Simulation summary

Hf6NO [No. 148], at a pressure of 1.5 GPa by TM -> density of states within about 0.2 eV of the Fermi level 0.459 states/eV per atom
Mo4Si3W [No. 140] by BEEF-vdW (remark: doubtful: it includes the strain energy of another functional's geometry) -> formation energy -0.4 eV/atom
C10H6N2O4 [No. 2], at a pressure of 3 GPa by PET-OMat-S+D3(BJ) (machine-learned potential) (remark: without LO-TO splitting) -> highest zone-center phonon 3232 cm-1
FeGaMnW [No. 93], at a pressure of 5 GPa by GGA-PBEsol -> volume 12 Å³/atom
C14H18Au2Cl4N2 [C2/m] by r²SCAN+D3(BJ) (remark: doubtful) -> electron effective mass 1.53 m_e
In4Y [No. 11] by r²SCAN -> calculated band gap 0.0 eV
Mo2SSe3 [No. 156], +3% biaxial strain parallel to (0001) by GFN1-xTB (tight binding) (remark: doubtful: it relaxed to a cell whose proportions differ from the given one's by over 8%) -> calculated band gap 0.5 eV
As3Ti5 [No. 193] by SOGGA -> density of states within about 0.4 eV of the Fermi level 0.903 states/eV per atom
zinc-blende InN, shear strain of +4.5% between the [110] and [001] directions by HSE -> calculated smallest direct gap 0.428 eV, energy relative to the unstrained cell 9.637 meV/atom, shear stress 4.298 GPa [measured: unstrained InN (zincblende, F-43m): band gap = 0.61 eV (direct)]
La3O2Sn [No. 139] by HSE -> density of states within about 0.2 eV of the Fermi level 0.257 states/eV per atom
AlGa2PS3 [No. 8] by r²SCAN (remark: doubtful) -> hole mass (harmonic mean over directions) 0.843 m_e
C [No. 12], +1% [100] uniaxial strain by GGA-PBEsol -> electron effective mass 0.45 m_e [measured: unstrained C (diamond, Fd-3m): electron mass = 0.386 m_e (single crystal, conductivity, time-resolved cyclotron resonance)]